First-principles data

We ran MACE-MPA-0 (machine-learned potential) on a P dopant on a Se site in PbSnSSe (P2<sub>1</sub>/m) (1/8 substitution) and found that its substitution energy is 1.40 eV. We ran MACE-MPA-0 (machine-learned potential) on AlGaBi2O8 (Immm) and found that its bulk modulus is 166 GPa.